Calculated properties

r²SCAN+rVV10 gives C4HBr2NO2 (P21/c) a hole effective mass along [001] of 1.4 m_e, a hole eff. mass (b direction) of 3.6 m_e and an effective hole mass mh along the reciprocal axis a* of 11 m_e.